Calculations on MoO₂Br₂/Mo(111) with rev-vdW-DF2 (remark: this method missed its lab check on binding energies) yield a Gibbs free energy change on adsorption (harmonic) at 200 °C and 10 Pa of -5.01 eV, a Gibbs free energy change on adsorption (harmonic) at 300 °C and 10 Pa of -4.72 eV and a Gibbs free energy change on adsorption (harmonic) at 400 °C and 10 Pa of -4.43 eV. With rev-vdW-DF2, we obtain for NHNH/Rh(111) (remark: this method missed its lab check on binding energies) a Gibbs free energy change on adsorption (harmonic) at 200 °C and 10 Pa of -0.74 eV, a Gibbs free energy change on adsorption (harmonic) at 300 °C and 10 Pa of -0.48 eV and a Gibbs free energy change on adsorption (harmonic) at 400 °C and 10 Pa of -0.23 eV. Calculations on Mo(N(CH3)2)4 adsorbed on Mo/Si-terminated tetragonal MoSi2(110) with r2SCAN+rVV10//rev-vdW-DF2 (remark: the same calculation in rev-vdW-DF2 missed its lab check on binding energies) yield a Gibbs free energy change on adsorption (harmonic) at 200 °C and 10 Pa of -2.38 eV, a Gibbs free energy change on adsorption (harmonic) at 300 °C and 10 Pa of -1.98 eV and a Gibbs free energy change on adsorption (harmonic) at 400 °C and 10 Pa of -1.58 eV. With optB88-vdW//rev-vdW-DF2, we obtain for CHCOH adsorbed on Ru(0001) (remark: the same calculation in rev-vdW-DF2 missed its lab check on binding energies) a Gibbs free energy change on adsorption (harmonic) at 200 °C and 10 Pa of -2.13 eV, a Gibbs free energy change on adsorption (harmonic) at 300 °C and 10 Pa of -1.86 eV and a Gibbs free energy change on adsorption (harmonic) at 400 °C and 10 Pa of -1.58 eV. With r2SCAN+rVV10//rev-vdW-DF2, we obtain for IrO2 adsorbed on Ir(211) (remark: the same calculation in rev-vdW-DF2 missed its lab check on binding energies) a Gibbs free energy change on adsorption (harmonic) at 200 °C and 10 Pa of -4.58 eV, a Gibbs free energy change on adsorption (harmonic) at 300 °C and 10 Pa of -4.29 eV and a Gibbs free energy change on adsorption (harmonic) at 400 °C and 10 Pa of -4.00 eV.